| Formula | Symmetry | Case | Theory | Remark | Work function Φ [eV] |
|---|---|---|---|---|---|
| (0001) 4H-Ge surface | - | hydrogen-terminated film, 20.0 Å thick | rev-vdW-DF2 | - | 4.43 |
| (110) ordered Mg0.5Cd0.5Ag surface | Fm-3m, cubic | 7.0 Å slab | DFT (LDA) | - | 4.25 |
| ordered GaSe0.875S0.125 | - | neutral Ga on the Se site (site 3 of 3) in a sheet, 32-site supercell | DFT (PBEsol) | doubtful | 5.09 |
| (100) HfCo2Si2 surface | I4/mmm, tetragonal | 7.4 Å slab | DFT (PBE) | - | 4.56 |
| NbSeTe | P-3m1, trigonal | sheet, 2L | DFT (r2SCAN) | - | 5.09 |
| WCTe | Cmc21, orthorhombic | sheet, 2L | DFT (LDA) | - | 4.50 |
| (11-20) NiPdCo surface | P3m1, trigonal | 6.5 Å slab | DFT (r2SCAN) | - | 4.46 |
| SnZrS2Se2 | Pm, monoclinic | sheet, 1 monolayer | r2SCAN+rVV10 | - | 6.15 |
| (001) CuNi3Pt2 surface | P2/m, monoclinic | 12.5 Å slab | DFT (PBEsol) | - | 5.37 |
| CoRu | - | (001) film, about 12 Å thick | DFT (r2SCAN) | doubtful | 5.03 |
| (111) AuCu3-type Sn3Y surface | - | 8.1 Å slab | DFT (r2SCAN) | - | 4.08 |
| ordered Zr0.5Ti0.5PCl | Pmm2, orthorhombic | sheet, 2L | PBE+D3(BJ) | doubtful | 5.56 |